Simulation summary

| Formula | Space group | Case | Theory | Valence band maximum below the vacuum level [eV] |
|---|---|---|---|---|
| RuCoPbO₆ | P312 | (11-20)-oriented surface, 5.0 Å thick film | r2SCAN meta-GGA | 6.08 |
| Ga5P2As2Sb | C2 | (100) surface, 13.4 Å film | DFT-LDA | 4.96 |
| Ac₂SiBr₂ | P-3m1 | 2D slab, 3L | N12 | 4.51 |
| YI₃ | R-3 | 2D slab, 1 layer thick | DFT-LDA | 6.76 |